Simulation summary

tetragonal ordered Mg0.8Cd0.2S in I4/mmm by HSEsol → calculated least direct gap 3.10 eV, density 3.45 g/cm³, energy above competing phases 34 meV/atom
cubic perovskite BaSiO3 by PBE0 → calculated least direct gap 4.05 eV, density 6.59 g/cm³, energy above competing phases 552 meV/atom; vs observed: BaSiO3 (orthorhombic, P212121): density = 4.399 g/cm³ (298 K)